Calculated properties

| Formula | Symmetry | Case | Method | Result |
|---|---|---|---|---|
| zinc-blende SiGe | F-43m | biaxial ε∥ = -1.6%, (001) plane | DFT (PBE) | strain energy per atom 5.269 meV/atom; half-trace of the in-plane stress tensor (compression negative) -2.427 GPa |
| cristobalite-like BPO4 | - | +1.5% (110) biaxial strain, out-of-plane dimension fixed | r2SCAN meta-GGA | strain energy per atom 2.133 meV/atom; half-trace of the in-plane stress tensor (compression negative) 2.849 GPa |
| Föppl-structure LiO | - | biaxial ε∥ = -1.5%, (11-20) plane | AM05 | strain energy per atom 2.112 meV/atom; half-trace of the in-plane stress tensor (compression negative) -2.664 GPa |
| alpha-MgH2 | - | -0.5% [110] uniaxial strain | AM05 | strain energy per atom 0.077 meV/atom; uniaxial tensile stress (negative in compression) -0.480 GPa |